First-principles data

At the optB88-vdW//r2SCAN+rVV10 level, the reaction RuO4 → RuO4* (between the inhibitors) at a full inhibitor layer of 1-hexyne (bound by BuCCH → C6H9* + ½ H2; 5.6 per nm²) on bare TiN(100) surface (1.78 nm² cell) (remark: not checked against measurements; its electronic state is in doubt; the adsorbed precursor is ionized, so this holds only at about one per cell; the inhibitors move aside, over an unknown barrier; the top may be a constrained point on the way into the layer) shows a ΔE‡ (from the adsorbed state) of 0.28 eV. According to transition-state theory on optB88-vdW//r2SCAN+rVV10, tetrakis(ethylmethylamido)hafnium adsorbed on clean c-TaN(100), distorted (1.54 nm² cell) (remark: not checked against measurements; a structure isn't fully relaxed; its electronic state is in doubt; the ideal slab's distortion is peculiar to this cell) has a kB T² d ln k_des/dT for molecular desorption at 250 °C of 3.32 eV, a log10[k_des,mol (s⁻¹)] at 150 °C of -15.4, a log10[k_des,mol (s⁻¹)] at 250 °C of -7.8, a log10[k_des,mol (s⁻¹)] at 350 °C of -2.7 and a log10[k_des,mol (s⁻¹)] at 450 °C of 1.0. At the transition-state theory on r2SCAN+rVV10 level, the reaction MoCl5 → MoCl4* + Cl* at a full inhibitor layer of ethanol (bound by EtOH + OH* → C2H5O* + H2O; 3.4 per nm²) on amorphous WO3 with 4.1 OH/nm² (model of the native oxide on W) (1.46 nm² cell, gas at 10 Pa) (remark: not checked against measurements; one patch of a glass that a learned potential made; the product can fall back, so it assumes a further step that takes 1 s; with estimated vibrations) shows a log10 of the net rate per site in s⁻¹ at 250 °C, ignoring competing reactions of -2.9, a log10 of the net rate per site in s⁻¹ at 400 °C, ignoring competing reactions of -5.3 and a log10 of the net rate per site in s⁻¹ at 550 °C, ignoring competing reactions of -6.7. According to transition-state theory on optB88-vdW//r2SCAN+rVV10, the reaction HfCl4 → HfCl3* + Cl* at a full inhibitor layer of (dimethylamino)trimethylsilane (bound by SiMe3(NMe2) + H* → SiC3H9* + C2H7N; 2.8 per nm²), less one molecule per cell, on (0001)-oriented wurtzite ZnO with a hydroxyl-terminated surface carrying 5.6 bridged OH groups/nm² (1.44 nm² cell, gas at 10 Pa) (remark: not checked against measurements; the polar slab has an unscreened field; the product can fall back, so it assumes a further step that takes 1 s; with estimated vibrations) has a log10 of the net rate per site in s⁻¹ at 150 °C, ignoring competing reactions of -4.5, a log10 of the net rate per site in s⁻¹ at 250 °C, ignoring competing reactions of -3.5 and a log10 of the net rate per site in s⁻¹ at 350 °C, ignoring competing reactions of -2.8. According to transition-state theory on optB88-vdW//r2SCAN+rVV10, WF6 adsorbed on a full inhibitor layer of acetic acid (bound by AcOH → C2H3O2* + ½ H2; 7.4 per nm²) on bare W(110) (1.48 nm² cell) (remark: not checked against measurements; the adsorbed precursor is ionized, so this holds only at about one per cell; with estimated vibrations) has a kB T² d ln k_des/dT for molecular desorption at 400 °C of 0.89 eV, a log10[k_des,mol (s⁻¹)] at 250 °C of 6.9, a log10[k_des,mol (s⁻¹)] at 400 °C of 8.8 and a log10[k_des,mol (s⁻¹)] at 550 °C of 10.0. According to HSE06-D3(BJ)//r2SCAN+rVV10, the reaction C5H10F3OSi* + H* → C5H11F3OSi at a full inhibitor layer of (dimethylamino)dimethyl(3,3,3-trifluoropropyl)silane (bound by SiMe2(C2H4CF3)(NMe2) + H* → SiC5H10F3* + C2H7N; 1.7 per nm²) on amorphous HfO2 with 6.7×10¹⁴ OH/cm² (1.19 nm² cell) (remark: r2SCAN+rVV10 missed its lab check on layers' densities and losses; one patch of a glass that a learned potential made) has an activation barrier of 0.78 eV, a reaction energy to the adsorbed products of 0.71 eV, a reaction energy with products at infinite separation of 2.33 eV and a desorption energy of the gaseous by-product of 1.62 eV. At the r2SCAN+rVV10 level, the reaction O-[C3H9Si]* + Cu(dmap)2 → O-Cu(dmap)* + [C3H9Si]dmap (Cu(dmap)2 = bis(1-dimethylamino-2-propoxo)copper) at a full inhibitor layer of (dimethylamino)trimethylsilane (bound by SiMe3(NMe2) + H* → SiC3H9* + C2H7N; 2.8 per nm²) on amorphous SiO2 with 4.1×10¹⁴ OH/cm² (1.45 nm² cell) (remark: an unconfirmed saddle; one patch of a glass that a learned potential made; the slab has a lower form) shows a TS Si···O distance, shorter reacting contact of 1.75 Å, a larger reactive Si-O separation at the transition state of 2.15 Å, a TS Cu···O distance, shorter reacting contact of 1.94 Å, a larger reactive Cu-O separation at the transition state of 2.95 Å and a Cu–N distance between the reacting atoms in the transition state of 2.14 Å. At the rev-vdW-DF2//r2SCAN+rVV10 level, tricarbonyl(trimethylenemethane)ruthenium adsorbed on a full inhibitor layer of acetone (bound by acetone → C3H5O* + ½ H2; 4.4 per nm²), less one molecule per cell, on clean (0001) surface of ruthenium (1.57 nm² cell) (remark: not checked against measurements; it binds more strongly between the inhibitors) shows a molecular adsorption energy (negative if bound) of -0.65 eV.